r²SCAN+SOC gives Sn_{Ge} in tetragonal SrPdCuGe₂ (strontium palladium copper germanide) [I4̄m2] (substituted fraction x = 1/10) a DOS near EF (about ±0.4 eV) of 0.421 states/eV per atom.